DFT results

When a surface O atom (bonded to 2 Al, and to Hf of the adsorbate; 0.1 Å above the adsorbate-free surface's top heavy atom) beside the adsorbed product of the step HfCl4 → HfCl3* + Cl* on clean α-Al₂O₃(0001) slab (at a coverage of 0.73/nm²) is calculated with r2SCAN+rVV10 (remark: the product may have lower forms), the shortest bond length O-Al is 1.78 Å, the longest bond length O-Al is 1.85 Å and the bond length O-Hf (to the adsorbate) is 2.20 Å.